Compound, Functional, Remark, "log10(k_rev/s⁻¹) at 300 °C, per site at unit coverages"
reaction IrCp(CO)2* + O* → IrCp(CO)* + CO2* on Ir(111), harmonic transition-state theory on r2SCAN+rVV10//rev-vdW-DF2, "the same calculation in rev-vdW-DF2 missed its lab check on barriers; a lower minimum than the products' lies just after the saddle; only an estimate, as no saddle converged", 8.1